{"formula": "pyrite-type SiP2", "sg": "Pa-3", "case": "neutral P vacancy, 24-atom cell, P-rich", "xc": "PBEsol", "formation energy E_f [eV]": 2.04}
{"formula": "In2NP", "sg": "R3m", "case": "neutral H interstitial, pure-element reservoirs, 28-atom supercell", "xc": "PET-OMat-S (machine-learned potential)", "formation energy E_f [eV]": -0.63}
{"formula": "B2AsSb", "sg": "R3m", "case": "neutral vacant B site (next to 3 As and 1 Sb), pure-element reservoirs, 28-atom supercell", "xc": "SevenNet-0 (machine-learned potential)", "formation energy E_f [eV]": 0.33}
{"formula": "SiGe7", "sg": "P-43m", "case": "neutral vacant Ge site (next to 4 Ge), 64-atom supercell, Ge-rich conditions", "xc": "PBEsol", "remark": "doubtful: it includes the strain energy of another functional's geometry", "formation energy E_f [eV]": 2.48}
{"formula": "ScGaAlN3", "sg": "P3m1", "case": "neutral antisite Ga on the Al sublattice, pure-element reservoirs, 24-atom supercell", "xc": "PBE", "formation energy E_f [eV]": 2.33}
{"formula": "ZrTe2", "sg": "P-3m1", "case": "neutral Te interstitial, 27-atom cell, Te-rich", "xc": "SevenNet-0 (machine-learned potential)", "remark": "doubtful: it includes the strain energy of another functional's geometry", "formation energy E_f [eV]": 2.50}
{"formula": "In4Se3S", "sg": "P3m1", "case": "neutral Se vacancy (site 1 of 3), 32-atom cell, from the pure elements", "xc": "r2SCAN+D3(BJ)", "formation energy E_f [eV]": 2.65}
{"formula": "Al2SbAs", "sg": "P-4m2", "case": "neutral Sb vacancy, 32-atom cell, from the pure elements", "xc": "PBEsol", "remark": "doubtful: it includes the strain energy of another functional's geometry", "formation energy E_f [eV]": 3.25}
{"formula": "Sn4SSe7", "sg": "Pm", "case": "neutral S-on-Sn antisite (site 3 of 4), 24-atom cell, from the pure elements", "xc": "r2SCAN+rVV10", "remark": "doubtful: it includes the strain energy of another functional's geometry", "formation energy E_f [eV]": 2.78}
{"formula": "WMoC2", "sg": "Pmm2", "case": "neutral vacant W site, pure-element reservoirs, 32-atom supercell", "xc": "LDA", "remark": "doubtful: it includes the strain energy of another functional's geometry", "formation energy E_f [eV]": 6.94}
{"formula": "GaAl3O6", "sg": "R3", "case": "neutral antisite Al on the Ga sublattice, pure-element reservoirs, 40-atom supercell", "xc": "SevenNet-0 (machine-learned potential)", "formation energy E_f [eV]": -2.95}
{"formula": "CdZn4O5", "sg": "Cm", "case": "neutral vacant O site (site 2 of 5), pure-element reservoirs, 30-atom supercell", "xc": "PBE", "formation energy E_f [eV]": 3.29}
{"formula": "CuGaS2", "sg": "R-3m", "case": "neutral O interstitial, 28-atom cell, from the pure elements", "xc": "PBEsol", "formation energy E_f [eV]": -0.95}
{"formula": "MoSi2C3", "sg": "P3m1", "case": "neutral vacant Si site (site 2 of 2), pure-element reservoirs, 24-atom supercell", "xc": "optB86b-vdW", "remark": "doubtful: it includes the strain energy of another functional's geometry", "formation energy E_f [eV]": 4.90}
{"formula": "Mg3Zn2O5", "sg": "R-3m", "case": "neutral antisite Mg on the Zn sublattice, pure-element reservoirs, 40-atom supercell", "xc": "MACE-MPA-0 (machine-learned potential)", "formation energy E_f [eV]": -2.86}
{"formula": "Pb4SnSe2Te3", "sg": "Cm", "case": "neutral He interstitial, pure-element reservoirs, 30-atom supercell", "xc": "r2SCAN", "formation energy E_f [eV]": 0.76}
{"formula": "In3Ga2P3As2", "sg": "Cm", "case": "neutral As-on-In antisite (next to 1 As and 3 P), 30-atom cell, from the pure elements", "xc": "revPBE+D3(BJ)", "remark": "doubtful: it includes the strain energy of another functional's geometry", "formation energy E_f [eV]": 1.89}
{"formula": "TaWSe4", "sg": "P-6m2", "case": "neutral W vacancy, 24-atom cell, from the pure elements", "xc": "PET-OMAD-S (machine-learned potential)", "remark": "doubtful: it includes the strain energy of another functional's geometry", "formation energy E_f [eV]": 4.57}
{"formula": "Co2NiSi6", "sg": "P-3m1", "case": "neutral antisite Si on the Co sublattice, pure-element reservoirs, 36-atom supercell", "xc": "PBE", "remark": "doubtful: it includes the strain energy of another functional's geometry", "formation energy E_f [eV]": 3.28}
{"formula": "TaSi2C3", "sg": "P3m1", "case": "neutral Ta vacancy (site 1 of 2), 48-atom cell, from the pure elements", "xc": "LAK", "remark": "doubtful: it includes the strain energy of another functional's geometry", "formation energy E_f [eV]": 3.34}
{"formula": "hexagonal cupric sulfide", "case": "neutral vacant S site (5-fold site), 36-atom supercell, Cu-rich conditions", "xc": "PBE", "formation energy E_f [eV]": 2.23}
{"formula": "Sc2YGaN4", "sg": "Pmmm", "case": "neutral vacant Sc site, pure-element reservoirs, 32-atom supercell", "xc": "MACE-MPA-0 (machine-learned potential)", "formation energy E_f [eV]": 7.09}
{"formula": "GeSi7", "sg": "Amm2", "case": "neutral vacant Si site (site 1 of 5), 32-atom supercell, Si-rich conditions", "xc": "LDA", "remark": "doubtful: it includes the strain energy of another functional's geometry", "formation energy E_f [eV]": 3.50}
{"formula": "Sc3AlN4", "sg": "Pmmm", "case": "neutral antisite Al on the Sc sublattice (site 2 of 2), +0.75% biaxial strain in the (100) plane (cubic {110}), 32-atom supercell, referenced to the pure elements", "xc": "PBEsol", "formation energy E_f [eV]": 2.28}
{"formula": "Al4Hf3C6", "sg": "R-3m", "case": "neutral O interstitial, pure-element reservoirs, 52-atom supercell", "xc": "MACE-MPA-0 (machine-learned potential)", "formation energy E_f [eV]": -1.39}
{"formula": "Ti2CuAl", "sg": "Pmmm", "case": "neutral Cu vacancy, 32-atom cell, from the pure elements", "xc": "PBEsol", "formation energy E_f [eV]": 2.15}
{"formula": "Co3Sn2S2", "sg": "R-3m", "case": "neutral S-on-Co antisite, 28-atom cell, from the pure elements", "xc": "MACE-MPA-0 (machine-learned potential)", "formation energy E_f [eV]": 2.74}
{"formula": "ZnSiN2", "sg": "P3m1", "case": "neutral Si interstitial, 36-atom cell, from the pure elements", "xc": "WC", "remark": "doubtful: it includes the strain energy of another functional's geometry", "formation energy E_f [eV]": 3.31}
{"formula": "ZrPtSi2", "sg": "Pmma", "case": "neutral vacant Zr site, pure-element reservoirs, 32-atom supercell", "xc": "PET-OMat-S (machine-learned potential)", "formation energy E_f [eV]": 3.16}
{"formula": "CoNiSi4", "sg": "Imma", "case": "neutral antisite Co on the Ni sublattice (site 1 of 2), pure-element reservoirs, 24-atom supercell", "xc": "LDA", "remark": "doubtful: it includes the strain energy of another functional's geometry", "formation energy E_f [eV]": -0.22}
{"formula": "NiSi3P4", "sg": "I-42m", "case": "neutral Li interstitial, pure-element reservoirs, 32-atom supercell", "xc": "PBE", "remark": "doubtful: it includes the strain energy of another functional's geometry", "formation energy E_f [eV]": 0.80}
{"formula": "K2TaNbO6", "sg": "Pm", "case": "neutral vacant O site (site 1 of 5), pure-element reservoirs, 30-atom supercell", "xc": "PBE", "remark": "doubtful: it includes the strain energy of another functional's geometry", "formation energy E_f [eV]": 5.36}